Relaxed structures from a DFT study of a free-standing (011) film of 6 cation layers cut from polar orthorhombic (Pca21) ZrO2; polar axis c, with 3 H2O taken up on each face and 1 × (H⁺ taken off on the positive face and H⁺ added on the negative face) per 38 Å² cell

They can include metastable forms, forms that only their symmetry keeps from distorting, and reference structures, such as a clean host or a free molecule. Many lattices were held, and may come from another functional. Learned potentials proposed many of the starting structures, and made any amorphous part.

A film (12 H, 30 O and 12 Zr atoms), relaxed in r2SCAN+rVV10:
54
Lattice="5.2732 0 0 0 7.1749 0 0 0 28.3" pbc="T T F"
H 5.062 3.4 7.014
O 5.229 3.91 7.807
H 4.783 5.457 7.807
O 4.491 6.38 8.076
H 3.498 6.389 8.202
H 2.382 0.539 8.597
O 2.004 6.83 8.737
H 2.786 4.564 9.131
O 4.061 1.608 9.542
Zr 0.24 0.105 9.804
O 1.346 1.938 9.83
Zr 5.224 3.383 9.783
O 3.241 4.342 9.953
O 0.673 5.186 10.424
Zr 2.841 1.712 11.312
O 3.987 6.956 11.328
Zr 2.415 5.434 11.609
O 1.351 0.154 11.663
O 4.565 2.826 11.751
O 1.92 3.376 12.192
O 3.865 5.194 13.165
Zr 5.063 7.086 13.242
O 3.291 1.035 13.448
Zr 0.181 3.602 13.387
O 1.239 5.493 13.439
O 0.662 1.578 14.027
O 4.03 3.378 14.946
Zr 2.806 5.275 15.032
Zr 2.458 1.754 15.138
O 1.407 3.658 15.249
O 4.585 6.451 15.267
O 1.953 6.952 15.803
O 3.873 1.614 16.77
Zr 5.106 3.449 16.774
O 3.353 4.64 17.014
Zr 0.128 7.124 17.044
O 1.204 1.835 17.086
O 0.696 5.122 17.545
O 3.932 6.914 18.485
Zr 2.784 1.517 18.561
Zr 2.492 5.376 18.677
O 4.525 2.875 18.884
O 1.432 7.162 18.88
H 0.902 3.159 19.289
O 1.87 3.33 19.31
H 4.317 3.559 19.556
H 0.399 7.089 20.298
O 3.524 5.023 20.458
O 3.146 1.285 20.805
H 3.989 0.739 21.006
H 3.123 4.375 21.047
H 4.691 6.166 21.038
O 5.226 6.988 21.168
H 2.424 0.863 21.286

A film (12 H, 30 O and 12 Zr atoms), relaxed in r2SCAN+rVV10:
54
Lattice="5.2732 0 0 0 7.1749 0 0 0 28.2" pbc="T T F"
H 0.291 3.563 6.988
O 0.074 4.036 7.79
H 4.628 5.541 7.785
O 4.366 6.445 8.105
H 1.662 5.683 8.332
H 3.363 6.487 8.253
O 1.845 6.601 8.584
H 3.242 1.551 8.675
O 3.94 1.618 9.338
Zr 0.266 0.109 9.777
O 1.266 1.917 9.755
Zr 5.128 3.511 9.764
O 3.266 4.209 10.073
O 0.631 5.184 10.482
O 3.992 6.989 11.213
Zr 2.772 1.758 11.325
Zr 2.486 5.376 11.497
O 1.381 0.154 11.582
O 4.665 2.598 11.694
O 1.954 3.336 12.254
O 3.894 5.164 13.063
Zr 5.07 7.075 13.153
Zr 0.162 3.582 13.332
O 3.254 0.977 13.391
O 1.244 5.486 13.369
O 0.634 1.541 13.999
O 3.997 3.357 14.863
Zr 2.786 5.267 14.938
Zr 2.433 1.733 15.077
O 1.369 3.646 15.175
O 4.568 6.422 15.182
O 1.939 6.924 15.754
O 3.849 1.596 16.697
Zr 5.076 3.433 16.703
O 3.318 4.617 16.929
O 1.179 1.818 17.012
Zr 0.1 7.104 16.964
O 0.66 5.101 17.481
O 3.905 6.894 18.407
Zr 2.754 1.496 18.49
Zr 2.466 5.357 18.596
O 4.495 2.858 18.81
O 1.404 7.143 18.805
H 0.875 3.142 19.216
O 1.842 3.311 19.236
H 4.289 3.542 19.482
H 0.371 7.066 20.221
O 3.495 5.004 20.378
O 3.12 1.262 20.73
H 3.964 0.715 20.93
H 3.089 4.357 20.966
H 4.661 6.142 20.958
O 5.196 6.964 21.09
H 2.398 0.839 21.212
